Simulation summary

When the reaction O-[C3H9Si]* + Hf(MeCp)2Me2 → O-Hf(MeCp)2Me* + [C3H9Si]Me (Hf(MeCp)2Me2 = dimethylbis(methylcyclopentadienyl)hafnium) at a full inhibitor layer of (dimethylamino)trimethylsilane (bound by SiMe3(NMe2) + H* → SiC3H9* + C2H7N; 2.5 per nm²), less one molecule per cell, on amorphous HfO2 with 6.7 OH/nm² (1.19 nm² slab cell, gas phase at 10 Pa) is calculated with transition-state theory on HSE06-D3(BJ)//r2SCAN+rVV10 (remark: not checked against measurements; a higher saddle may lie on the way; an unconfirmed saddle; one patch of a glass that a learned potential made; with estimated vibrations), the log10(k/s⁻¹) from the adsorbed state at 250 °C is -22.3.
We ran transition-state theory on optB88-vdW//r2SCAN+rVV10 on the reaction toluidine → C7H8N* + H* (by N-H scission, opening one of the surface's Si-O bonds; toluidine = p-toluidine) on methylated amorphous SiO2 as a model for SiOCH, with 2.8 Si–CH3 nm⁻² and 1.4 OH nm⁻² (1.45 nm² slab cell, gas phase at 10 Pa) (remark: r2SCAN+rVV10 missed its lab check on sticking probabilities; one patch of a glass that a learned potential made; the slab may have a lower form; with estimated vibrations) and found that its log10(k/s⁻¹) from the adsorbed state at 250 °C is -5.5.
When the reaction Mo(PhEt)2 → C16H19Mo* + H* (by C-H scission, on the surface's metal atoms; Mo(PhEt)2 = bis(ethylbenzene)molybdenum) at a full inhibitor layer of trimethoxy(propyl)silane (bound by Si(nPr)(OMe)3 → SiC5H13O2* + CH3O*; 1.7 per nm²) on bare TiN(100) (1.78 nm² cell, gas at 10 Pa) is calculated with transition-state theory on optB88-vdW//r2SCAN+rVV10 (remark: not checked against measurements; an unconfirmed saddle; with estimated vibrations), the log10(k/s⁻¹) from the adsorbed state at 250 °C is -7.0.
When the reaction HfCp(NMe2)3 → Hf(C5H5)(NMe2)2* + NMe2* (HfCp(NMe2)3 = (cyclopentadienyl)tris(dimethylamido)hafnium) at a full inhibitor layer of butanal (bound by butanal → C4H7O* + ½ H2; 3.8 per nm²) on clean (0001) surface of ruthenium (1.57 nm² slab cell, gas phase at 10 Pa) is calculated with transition-state theory on rev-vdW-DF2//r2SCAN+rVV10 (remark: not checked against measurements; an unconfirmed saddle; with estimated vibrations), the log10(k/s⁻¹) from the adsorbed state at 250 °C is -13.5.
We ran transition-state theory on HSE06-D3(BJ)//r2SCAN+rVV10 on the reaction Ru(dmbd)(CO)3 → RuC9H10O3(NH2)* (in which the surface's Si-N bond parts, with what it took from the surface in brackets; Ru(dmbd)(CO)3 = tricarbonyl(2,3-dimethylbutadiene)ruthenium) at a full inhibitor layer of acetylacetone (enol) (bound by Hacac + NH2* → C5H7O2* + NH3; 3.4 per nm²), less one molecule per cell, on a-Si3N4 surface bearing 4.3 NH2 groups and 4.3 NH groups per nm² (1.16 nm² slab cell, gas phase at 10 Pa) (remark: not checked against measurements; its edge-sharing tetrahedra may be unusually reactive; one patch of a glass that a learned potential made; the slab has a lower form; with estimated vibrations) and found that its log10(k/s⁻¹) from the adsorbed state at 250 °C is -6.1.
When the reaction Hf(NMe2)4 → Hf(NMe2)3* + NMe2* (Hf(NMe2)4 = tetrakis(dimethylamido)hafnium) at a full inhibitor layer of benzotriazole (bound by benzotriazole → C6H4N3* + ½ H2; 4.7 per nm²), less one molecule per cell, on clean (111) surface of copper (1.48 nm² slab cell, gas phase at 10 Pa) is calculated with transition-state theory on rev-vdW-DF2//r2SCAN+rVV10 (remark: not checked against measurements; from a constrained structure, not a true saddle; the inhibitors move aside, over an unknown barrier; with estimated vibrations), the log10(k/s⁻¹) from the adsorbed state at 250 °C is -19.5.
We ran transition-state theory on ωB97M-V//r2SCAN+rVV10 on the reaction O-H* + MoO2Cl2 → O-MoO2Cl* + HCl at a full inhibitor layer of butylphosphonic acid (bound by BuPO3H2 + OH* → PC4H10O3* + H2O; 5.4 per nm²) on amorphous Al2O3 with 7.2 OH/nm² (1.11 nm² slab cell, gas phase at 10 Pa) (remark: not checked against measurements; from a constrained structure, not a true saddle; one patch of a glass that a learned potential made; the reference layer relaxed to a lower form; the slab has a lower form; with estimated vibrations) and found that its log10(k/s⁻¹) from the adsorbed state at 400 °C is -27.6.
When the reaction [C2H3O2]* + Hf(NO3)4 → NO3* + [C2H3O2]Hf(NO3)3* at a full inhibitor layer of acetic acid (bound by AcOH → C2H3O2* + ½ H2; 7.4 per nm²) on clean (110) surface of tungsten (1.48 nm² slab cell, gas phase at 10 Pa) is calculated with transition-state theory on rev-vdW-DF2//r2SCAN+rVV10 (remark: not checked against measurements; from a constrained structure, not a true saddle; its electronic state is in doubt; the adsorbed precursor is ionized, so this holds only at about one per cell; with estimated vibrations), the log10(k/s⁻¹) from the adsorbed state at 250 °C is -32.6.